Calculated properties

[Meep, on r2SCAN] AuSrSb [P6₃/mmc]: extinction ratio of the wire-grid polarizer at 365 nm = 22.2 dB, WGP transmittance T at λ = 365 nm = 65 %
[Meep, on r2SCAN+rVV10 with the gap of HSE06] PdSiSe [Pca21]: extinction ratio of the wire-grid polarizer at 365 nm = 43.6 dB, WGP transmittance T at λ = 365 nm = 62 %
[Meep, on r2SCAN+U with the gap of HSE06] V₃NbRh₄O₁₆ [P1]: extinction ratio of the wire-grid polarizer at 365 nm = 21.4 dB, WGP transmittance T at λ = 365 nm = 68 %
[Meep, on r2SCAN] Sc5MgOs4 [R-3m]: extinction ratio of the wire-grid polarizer at 365 nm = 39.3 dB, WGP transmittance T at λ = 365 nm = 63 %
[Meep, on r2SCAN] TiWRe2 [R-3m]: extinction ratio of the wire-grid polarizer at 365 nm = 47.7 dB, WGP transmittance T at λ = 365 nm = 60 %
[Meep, on r2SCAN] W₁₀Pr₅Si₁₀C₃ [Cmmm]: extinction ratio of the wire-grid polarizer at 365 nm = 38.4 dB, WGP transmittance T at λ = 365 nm = 63 %
[Meep, on r2SCAN+U] TiZr₂O₃ [P6̄2m]: extinction ratio of the wire-grid polarizer at 365 nm = 24.6 dB, WGP transmittance T at λ = 365 nm = 66 %
[Meep, on r2SCAN with the gap of HSE06] Al₂IrRu₂CoTi₂ [R3m]: extinction ratio of the wire-grid polarizer at 365 nm = 51.9 dB, WGP transmittance T at λ = 365 nm = 53 %
[Meep, on r2SCAN] Ti₄C₂ON [R3̄m]: extinction ratio of the wire-grid polarizer at 365 nm = 24.6 dB, WGP transmittance T at λ = 365 nm = 66 %
[Meep, on r2SCAN with the gap of HSE06] In₃Li₂Si₂As [Imm2]: extinction ratio of the wire-grid polarizer at 365 nm = 60.7 dB, WGP transmittance T at λ = 365 nm = 58 %
[Meep, on r2SCAN with the gap of HSE06] AlIrOsTi [F4̄3m]: extinction ratio of the wire-grid polarizer at 365 nm = 52.2 dB, WGP transmittance T at λ = 365 nm = 52 %